Calculated properties

compound & space group & method & net magnetization [μ_B/atom] \\
\hline
La$_6$Ir$_3$Te & P2$_1$/m, #11 & r²SCAN+rVV10 & 0.00 \\